Crystal, Symmetry, System, Theory, Remark, Result
MnSb2S4, P-1, "P substituting for S (site 4 of 4), 1 in 16", DFT (LDA), not the ground state, net spin magnetic moment per cell 19 Bohr magnetons; maximum atom-resolved spin moment 4.061 Bohr magnetons
lithium tetraiodogallate (LiGaI₄), I-4, "lead incorporated on the gallium sublattice, 1 in every 5 substituted", DFT-r2SCAN, -, net spin magnetic moment per cell 1 Bohr magnetons; maximum atom-resolved spin moment 0.153 Bohr magnetons
scheelite-type barium tungstate, I4₁/a, "lead incorporated on the tungsten sublattice, doped with 12.5% lead", DFT-PBEsol, -, net spin magnetic moment per cell 2 Bohr magnetons; maximum atom-resolved spin moment 0.424 Bohr magnetons
CsPdCl3, Ibam, "Ga substituting for Pd, 1 in 8", DFT-PBEsol, -, net spin magnetic moment per cell 0.993 Bohr magnetons; maximum atom-resolved spin moment 0.259 Bohr magnetons
TaCl₃Br, Immm, "sulfur incorporated on the bromine sublattice, 1 in every 8 substituted", rVV10, -, net spin magnetic moment per cell 1 Bohr magnetons; maximum atom-resolved spin moment 0.265 Bohr magnetons
2H-silicon carbide, P6₃mc, "iridium incorporated on the silicon sublattice, doped with 4.17% iridium", optB88-vdW, -, net spin magnetic moment per cell 0.998 Bohr magnetons; maximum atom-resolved spin moment 0.359 Bohr magnetons
In3GaAs4, P3m1, "Ge substituting for Ga, 1 in 4", HSE03, doubtful, net spin magnetic moment per cell 0.000 Bohr magnetons; maximum atom-resolved spin moment 0.000 Bohr magnetons
SnLa₂SrO₆, P2₁/c, "niobium incorporated on the tin sublattice, 1 in every 4 substituted", DFT-r2SCAN, -, net spin magnetic moment per cell 1 Bohr magnetons
GeAs2Te4, R-3m, "Mn substituting for Ge, 1 in 4", mBJ, -, net spin magnetic moment per cell 5.001 Bohr magnetons; maximum atom-resolved spin moment 4.057 Bohr magnetons
ordered In₀.₆₂₅Ga₀.₃₇₅Te₀.₅Se₀.₅, P3m1, "arsenic incorporated on the selenium sublattice (site 2 of 4), 1 in every 12 substituted", B3PW91, "doubtful: the moment doesn't fit the electron count, so bands are partly filled on this k-mesh", net spin magnetic moment per cell 0.500 Bohr magnetons; maximum atom-resolved spin moment 0.130 Bohr magnetons
Al₂InBN₄, P-42m, "titanium incorporated on the indium sublattice, 1 in every 8 substituted", optPBE-vdW, -, net spin magnetic moment per cell 0.902 Bohr magnetons; maximum atom-resolved spin moment 0.070 Bohr magnetons
ordered Mg₀.₂₅Cd₀.₂₅Zn₀.₅O, P-42m, "neutral cadmium monovacancy, supercell of 32 atoms", DFT (LDA), -, net spin magnetic moment per cell 2 Bohr magnetons; maximum atom-resolved spin moment 0.346 Bohr magnetons
Y₂H₂BrI₃, P3m1, "neutral iodine monovacancy (site 1 of 3), supercell of 32 atoms", r2SCAN+D3(BJ), -, net spin magnetic moment per cell 1.001 Bohr magnetons; maximum atom-resolved spin moment 0.143 Bohr magnetons
InGaAl4As6, Cm, "neutral As vacancy (site 1 of 6), 36-atom cell", r2SCAN+D3(BJ)-ATM, -, net spin magnetic moment per cell 1 Bohr magnetons; maximum atom-resolved spin moment 0.183 Bohr magnetons
Ruddlesden-Popper barium orthostannate, -, "cadmium incorporated on the tin sublattice, 1 in every 5 substituted", r2SCAN+rVV10, -, net spin magnetic moment per cell 2 Bohr magnetons; maximum atom-resolved spin moment 0.313 Bohr magnetons
cadmium indate (CdIn₂O₄), I4₁/amd, "platinum incorporated on the indium sublattice, 1 in every 8 substituted", DFT-PBEsol, doubtful, net spin magnetic moment per cell 0.220 Bohr magnetons; maximum atom-resolved spin moment 0.062 Bohr magnetons